formula & space group & method & ħω_p [eV] & Fermi-surface rms average of v_F [×10⁵ m/s] & ρ·λ [×10⁻¹⁶ Ω m²] & minimum plasma energy ħω_p [eV] & maximum Drude plasma frequency [eV] & resistivity scaling figure of merit ρλ for the best axis [×10⁻¹⁶ Ω m²] \\
\hline
Zr2Mn & C2/m, #12 & r2SCAN & 2.33 & 2.17 & 21.6 & 1.45 & 3.36 & 11.4 \\
Cu3NiO6 & Cmmm, #65 & r2SCAN+U & 2.20 & 3.15 & 33.8 & 1.47 & 3.17 & 17.4 \\
Au5Zn & Cmmm, #65 & r2SCAN & 7.62 & 11.4 & 10.1 & 7.31 & 8.18 & 9.11 \\
LaAgZnAl2 & I-4m2 & r2SCAN & 5.36 & 7.83 & 13.9 & 5.10 & 5.85 & 11.6 \\